Simulation summary

monoclinic ordered Sb$_{2}$S$_{1.5}$Te$_{1.5}$ (C2/m, no. 12), (001) in-plane biaxial strain of +2%
functional: r2SCAN+D4
volume per atom: 30 A^3/atom

trigonal Rb$_{4}$GaVF$_{12}$ (P$\bar{3}$m1, no. 164)
functional: PET-MAD-S 1.6 (machine-learned potential)
remark: without LO-TO splitting
maximum zone-center phonon frequency (no LO-TO splitting): 696 1/cm

WCrO6 (Pm)
functional: PBE
remark: doubtful
directional harmonic mean hole mass ⟨1/m$_{h}$*⟩⁻¹: 3.366 m0

orthorhombic Sn$_{2}$Pb$_{3}$CGe$_{4}$ (Imm2, no. 44)
functional: PET-OMAD-S (machine-learned potential)
volume per atom: 27 A^3/atom

tetragonal MgCd$_{2}$Te$_{3}$ (I$\bar{4}$m2, no. 119)
functional: LDA
formation enthalpy: -0.5 eV per atom

hexagonal ordered Ta$_{0.5}$Nb$_{0.5}$N (P$\bar{6}$m2, no. 187)
functional: PET-MAD-S 1.6 (machine-learned potential)
c$_{44}$: 186.5 GPa
ν (Hill average): 0.211
longitudinal acoustic velocity (polycrystalline average): 6.543 km/s
isotropic aggregate V$_{S}$: 3.960 km/s
Θ$_{D}$ (elastic): 592.6 K

trigonal SnPtSe$_{4}$ (P$\bar{3}$m1, no. 164)
functional: PBE+D3(BJ)
volume per atom: 23 A^3/atom

trigonal ordered WS$_{0.5}$Se$_{0.5}$Te (P3m1, no. 156), under an applied pressure of 2 GPa
functional: r2SCAN+rVV10
volume per atom: 21 A^3/atom

hexagonal ordered InGa$_{0.5}$Al$_{0.5}$S$_{3}$ (P$\bar{6}$m2, no. 187), under an applied pressure of 0.5 GPa
functional: PBE
relative volume variation: -0.660 %

monoclinic ordered Na$_{0.5}$Li$_{0.5}$Pd$_{3}$ (C2/m, no. 12), (001) in-plane biaxial strain of +2%
functional: r²SCAN
lattice constant a: 9.045 Å
length of lattice vector b: 3.962 Å
lattice constant c: 7.567 Å
density ρ: 9.099 g/cc
average nearest-neighbour interatomic distance: 2.692 Å
shortest bond length from Li to its first coordination sphere: 2.663 Å

ilmenite-type CdSnO$_{3}$
functional: r²SCAN
calculated direct band gap: 1.851 eV
observed: band gap = 3.07 eV (ilmenite)

orthorhombic ordered In$_{0.25}$Al$_{0.75}$Sb (Pmm2, no. 25)
functional: PBE+D3(BJ)
volume per atom: 31 A^3/atom

trigonal GaVCSn (P3m1, no. 156)
functional: PBE
volume per atom: 17 A^3/atom

epsilon-Fe$_{3}$N, biaxially strained by +2% in the (11$\bar{2}$0) plane, cell otherwise fixed
functional: PBEsol
calculated band-gap energy: 0.0 eV

trigonal GeSi$_{3}$C$_{3}$Sn (P3m1, no. 156)
functional: TPSS
mean density of states in a window of roughly ±0.2 eV centred on E$_{F}$: 0.168 states/eV per atom

WMoS6 (P21)
functional: LDA
average electron effective mass: 0.74 m0

HfSn3O8 (Cmmm), at 1.5 GPa
functional: PBEsol
average electron effective mass: 0.20 m0

orthorhombic Al$_{3}$PAsSb (Imm2, no. 44)
functional: PBEsol
directional harmonic mean hole mass ⟨1/m$_{h}$*⟩⁻¹: 0.241 m0

VSnSe$_{4}$, isolated sheet, +1% in-plane uniaxial strain perpendicular to the shortest lattice vector
functional: PBE
electron work function: 5.4 eV

hexagonal CaAuAs (P6$_{3}$/mmc, no. 194)
functional: HSE06
calculated band-gap energy: 0.0 eV

orthorhombic Hf$_{2}$NbCN$_{2}$ (Imm2, no. 44)
functional: WC
mean density of states in a window of roughly ±0.2 eV centred on E$_{F}$: 0.300 states/eV per atom

trigonal ordered Ge$_{0.25}$Si$_{0.75}$ (P3m1, no. 156)
functional: revPBE
average electron effective mass: 0.29 m0

tetragonal MoWO$_{5}$ (I4mm, no. 107)
functional: SevenNet-l3i5 (machine-learned potential)
volume per atom: 19 A^3/atom

Pd, (001) in-plane biaxial strain of -1%
functional: MACE-MPA-0 (machine-learned potential)
strain energy: 1.176 meV/atom
direction-averaged in-plane stress σ$_{ip}$ (positive for tension): -1.258 GPa